Simulation summary

trigonal NbW₃TiN₅ (P3m1, no. 156) / MACE-MPA-0 (machine-learned potential) / heat of formation -0.69 eV atom⁻¹